| compound | symmetry | method | heat of formation [eV atom⁻¹] |
|---|---|---|---|
| monoclinic In2Zn2Se5 | C2, #5 | r²SCAN+rVV10 | -0.75 |